DFT results

* cobalt in Fm3̄m, #225, Cl adatom on the (111) surface, non-reconstructed (332) vicinal, 11.3 Å terraces separated by close-packed type-B steps with triangular microfacets, Cl occupying fcc step sites 7.3 Å apart along the step, each binding 2 Co on the step edge and 1 in the terrace: RPBE on rescaled PBEsol geometries magnetic moment on the Cl atom 0.1 μ_B